NiVSi in #62 / BEEF-vdW / density of states within about 0.4 eV of the Fermi level: 0.794 states/eV per atom